DFT results

## 4H-silicon carbide, Si vacancy next to an interstitial F atom, 4H polytype, charge 0, spin 3/2, on the hexagonal site of Si, about Cs symmetry, nucleus: C with 4 Si at 1.87 to 1.89 Å, 2.86 Å from the atom with the most spin, mean of 2 alike
HSE06 results
remark: a state with opposed spins is lower; not HSE06's ground state
A_iso(¹³C): 7.79 MHz
axial component b of the carbon-13 hyperfine tensor (A∥ = a + 2b): 1.49 MHz
site spin magnetisation (Voronoi-cell integration): 0.041 electrons
local s-channel spin population (PAW-sphere projection): 0.004 electrons
N_p↑ − N_p↓ in the atom's PAW sphere: 0.021 electrons